Computed values

With GGA-PBEsol, we obtain for zirconium gold boride (Zr2AuB2) (No. 65) a density of states N(E) averaged over approximately EF ± 0.2 eV of 0.502 states/eV per atom, a G_VRH of 75.65 GPa, a Hill Young's modulus EH of 198.3 GPa, a νH of 0.310, a longitudinal acoustic velocity (polycrystalline average) of 5.362 km/s and a transverse sound velocity vt of the polycrystalline aggregate of 2.811 km/s. With r2SCAN+D3(BJ), we obtain for a (11-20)-oriented surface of Ti-Ag-In compound TiAgIn (No. 194) (7.0-Å-thick slab) a density of states N(E) averaged over approximately EF ± 0.2 eV of 0.946 states/eV per atom. Calculations on a (100)-oriented surface of Ca-Ru-Ni-Ga compound CaRuNiGa2 (No. 119) (8.3-Å-thick slab) with vdW-DF2 yield a density of states N(E) averaged over approximately EF ± 0.2 eV of 0.532 states/eV per atom. With HISS, we obtain for a (11-20)-oriented surface of Th-Cd compound ThCd2 (No. 191) (7.5-Å-thick slab) (remark: doubtful) a density of states N(E) averaged over approximately EF ± 0.2 eV of 0.891 states/eV per atom. Calculations on a (010)-oriented surface of magnesium titanium nitride (MgTi5N6) (No. 12) (13.4-Å-thick slab) with r²SCAN yield a density of states N(E) averaged over approximately EF ± 0.2 eV of 0.365 states/eV per atom. With HSE, we obtain for a (10-10)-oriented surface of Ca-Pt-Al-Sn compound Ca3PtAl3Sn2 (No. 189) (6.3-Å-thick slab) (remark: doubtful) a density of states N(E) averaged over approximately EF ± 0.2 eV of 0.555 states/eV per atom. With HSE, we obtain for a (110)-oriented slab of Y-Pt-Pd-In compound YPtPdIn (roughly 12 Å in thickness, outermost In sites occupied by Ga) a density of states N(E) averaged over approximately EF ± 0.2 eV of 0.478 states/eV per atom. With GGA-PBEsol, we obtain for a (101)-oriented surface of strontium nickel germanide (SrNi2Ge2) (No. 139) (11.5-Å-thick slab) a density of states N(E) averaged over approximately EF ± 0.2 eV of 0.674 states/eV per atom. Calculations on SnSiTe3 (No. 162) with LDA yield a density of states N(E) averaged over approximately EF ± 0.2 eV of 0.415 states/eV per atom. Calculations on a (100) film of HfAu4Ga (about 7 Å thick ({110} on the underlying tetragonal axes), with Ni for the outermost Au) with r²SCAN (remark: doubtful) yield a density of states N(E) averaged over approximately EF ± 0.2 eV of 0.663 states/eV per atom. With optB88-vdW, we obtain for a (110)-oriented slab of Mg-Y-Au-Cu compound MgYAuCu (roughly 7 Å in thickness, outermost Au sites occupied by Pd) (remark: doubtful) a density of states N(E) averaged over approximately EF ± 0.2 eV of 0.660 states/eV per atom. With HSEsol, we obtain for a (110)-oriented surface of Ti-Nb-Mo compound TiNb4Mo5 (No. 123) (9.0-Å-thick slab) a density of states N(E) averaged over approximately EF ± 0.2 eV of 0.772 states/eV per atom. Calculations on the (010) surface of CaPdGe (P21/c) (8.6 Å film) with r²SCAN yield a density of states N(E) averaged over approximately EF ± 0.2 eV of 0.520 states/eV per atom. Calculations on a (100)-oriented surface of barium copper silicide (BaCu2Si) (No. 59) (8.3-Å-thick slab) with r2SCAN+SOC (remark: doubtful) yield a density of states N(E) averaged over approximately EF ± 0.2 eV of 0.461 states/eV per atom. Calculations on a (11-20) film of SrSn2Ge2 (about 10 Å thick (on the ordered crystal's own axes), with In for the outermost Sn) with GGA-PBEsol yield a density of states N(E) averaged over approximately EF ± 0.2 eV of 0.401 states/eV per atom. With GGA-PBEsol, we obtain for Ti2TaGe2 (P4/mbm) a density of states N(E) averaged over approximately EF ± 0.2 eV of 0.448 states/eV per atom, a G_VRH of 103.9 GPa, a Hill Young's modulus EH of 257.7 GPa, a single-crystal elastic constant C11 of 325.6 GPa, a single-crystal elastic constant C12 of 112.8 GPa and a single-crystal elastic constant C13 of 101.4 GPa. Calculations on thallium nickelate (001) (No. 62) (5.2-Å-thick slab) with GGA-PBEsol yield a density of states N(E) averaged over approximately EF ± 0.2 eV of 0.389 states/eV per atom, a DOS spin polarization near EF of 35.46 % and a maximum local spin moment of 0.610 μ_B. Calculations on a (010)-oriented surface of Y-Rh-Cu compound Y6Rh5Cu (No. 65) (14.3-Å-thick slab) with GGA-PBEsol yield a density of states N(E) averaged over approximately EF ± 0.2 eV of 0.590 states/eV per atom. Calculations on the (10-10) surface of HfOsAs (P-62m) (16.9 Å film) with r²SCAN yield a density of states N(E) averaged over approximately EF ± 0.2 eV of 0.461 states/eV per atom. With GGA-PBEsol, we obtain for the (001) surface of YPdGa (Pnma) (11.3 Å film) a density of states N(E) averaged over approximately EF ± 0.2 eV of 0.668 states/eV per atom. With r²SCAN, we obtain for a (100)-oriented surface of Zr-Cu compound Zr4Cu3 (No. 139) (8.0-Å-thick slab) a density of states N(E) averaged over approximately EF ± 0.2 eV of 0.908 states/eV per atom. With r2SCAN+rVV10, we obtain for tungsten dioxide (110) (No. 225) (3.5-Å-thick slab) a density of states N(E) averaged over approximately EF ± 0.2 eV of 0.702 states/eV per atom. Calculations on a (100)-oriented surface of scandium rhodium copper silicide (ScRhCuSi2) (No. 119) (7.7-Å-thick slab) with AM05 yield a density of states N(E) averaged over approximately EF ± 0.2 eV of 0.576 states/eV per atom. With r²SCAN, we obtain for the (110) surface of Ti5MoZn4 (P4/mmm) (4.5 Å film) a density of states N(E) averaged over approximately EF ± 0.2 eV of 1.253 states/eV per atom. Calculations on a (101)-oriented surface of Pd-Cu-In compound Pd3CuIn2 (No. 123) (9.2-Å-thick slab) with GGA-PBEsol yield a density of states N(E) averaged over approximately EF ± 0.2 eV of 0.436 states/eV per atom. With r²SCAN, we obtain for a (10-10)-oriented slab of magnesium aluminum boride (MgAl2B6) (film thickness ca. 14 Å, Miller–Bravais indices {11-20} in the hexagonal parent, In substitution at the outermost Al positions) a density of states N(E) averaged over approximately EF ± 0.2 eV of 0.157 states/eV per atom. Calculations on Ti3Te2 (I4/mmm) with HSE06+D3(BJ) yield a density of states N(E) averaged over approximately EF ± 0.2 eV of 0.483 states/eV per atom. With r2SCAN+rVV10, we obtain for a freestanding sheet of hafnium molybdenum tin selenide (HfMoSn3Se10) (No. 8) (2L) a density of states N(E) averaged over approximately EF ± 0.2 eV of 0.267 states/eV per atom. Calculations on a (100)-oriented surface of cobalt aluminum boride (Co3Al2B2) (No. 65) (4.4-Å-thick slab) with r²SCAN yield a density of states N(E) averaged over approximately EF ± 0.2 eV of 0.499 states/eV per atom, a DOS spin polarization near EF of -20.03 % and a maximum local spin moment of 1.486 μ_B. With WC, we obtain for a (110)-oriented surface of Y-Sc compound YSc8 (No. 139) (20.7-Å-thick slab) a density of states N(E) averaged over approximately EF ± 0.2 eV of 2.148 states/eV per atom. With r2SCAN+SOC, we obtain for LaPtBN (No. 129) a density of states N(E) averaged over approximately EF ± 0.2 eV of 0.279 states/eV per atom. With GGA-PBEsol, we obtain for a (010)-oriented surface of strontium aluminum germanide (Sr3Al2Ge2) (No. 71) (12.0-Å-thick slab) a density of states N(E) averaged over approximately EF ± 0.2 eV of 0.454 states/eV per atom.